Calculated properties

Formula & Symmetry & System & Functional & Remark & Result & experimental value \\
\hline
(Zn, Zr) co-doped layered hexagonal AlN with 16.7% Zn and 16.7% Zr on the cation sites, layers held flat & - & lattice-matched in plane to wurtzite (0001), biaxially strained by +2%, one SQS supercell (Al$_{32}$Zn$_8$Zr$_8$N$_{48}$) & PBEsol & not checked against measurements & lattice constant a 3.290 Å; unit-cell edge c 4.511 Å & - \\
Sr$_5$Ti$_4$O$_{13}$:La,Sc (RP structure, 2 La_Sr and 2 Sc_Ti per 2 f.u.) & - & lowest-energy arrangement among those sampled, no residual stress, space group P-1, a ≤ b on the ideal Ruddlesden-Popper lattice & r2SCAN+rVV10 & not checked against measurements & a 3.914 Å; unit cell parameter b 3.919 Å; cell parameter along the c axis 36.340 Å; formula-unit volume 278.68 Å3; average bond angle at the anions bridging octahedra 167.5 degrees; maximum absolute deviation of the lattice angles α, β, γ from 90° 0.2 degrees & - \\
layered hexagonal (held flat) AlN with Mg on 12.5% of the cation sites and Hf on 12.5% of the cation sites, with the dopants filling whole columns along c & - & stress-free, Al36Mg6Hf6N48 cell & PBEsol & not checked against measurements & lattice constant a 3.376 Å; unit-cell edge c 4.290 Å & - \\
layered hexagonal (held flat) ZnS with Ca on 8.33% of the cation sites & - & stress-free, one quasi-random Zn44Ca4S48 cell & LDA & not checked against measurements & lattice constant a 3.964 Å; unit-cell edge c 5.594 Å & - \\
CaTiO$_3$–CaHfO$_3$ perovskite superlattice with (001) orientation & - & P21 structure at zero stress, 1 + 1 cation planes per period, a ≤ b (pseudocubic) & LDA & not checked against measurements & a 3.850 Å; unit cell parameter b 3.863 Å; cell parameter along the c axis 3.856 Å; formula-unit volume 57.31 Å3; average bond angle at the anions bridging octahedra 148.5 degrees; maximum absolute deviation of the lattice angles α, β, γ from 90° 1.8 degrees & - \\
(Be, Ti) co-doped layered hexagonal AlN with 8.33% Be and 8.33% Ti on the cation sites, layers held flat & - & zero external stress, random alloy modelled by one Al$_{40}$Be$_4$Ti$_4$N$_{48}$ SQS & LDA & not checked against measurements & lattice constant a 3.258 Å; unit-cell edge c 4.140 Å & - \\
Pca2₁ Hf$_{0.5}$Zr$_{0.5}$O$_2$ with 12.5% Ti on the cation sites & - & (111) film, -2% epitaxial strain, one Hf$_{14}$Zr$_{14}$Ti$_4$O$_{64}$ SQS supercell & PBEsol & not checked against measurements & lattice constant a 5.172 Å; b-axis lattice parameter 4.958 Å; unit-cell edge c 4.996 Å & - \\
tetragonal SnO & #129 & litharge structure & optB88-vdW & - & a 3.857 Å; unit-cell edge length c 4.931 Å & a = 3.804, c = 4.826 Å (tetragonal PbO (B10) type) \\